DFT results

[r2SCAN] Mg3Bi2 (R-3): density = 5.16 g/cm³, energy above competing phases = 40 meV/atom, cohesive energy = 2.22 eV/atom [observed: Mg3Bi2 (P-3m1): density = 5.945 g/cm³ (298 K)]
[r2SCAN] ScTa3N6 (C2): density = 8.94 g/cm³, energy above competing phases = 83 meV/atom, cohesive energy = 7.03 eV/atom
[r2SCAN] NaAg3Hf2O6 (P6322): magnetic moment = 0.00 μB/atom
[r2SCAN+rVV10] Ag3BiCl7 (Cm), (001) surface plane (remark: may be polar): surface energy = 0.21 J/m2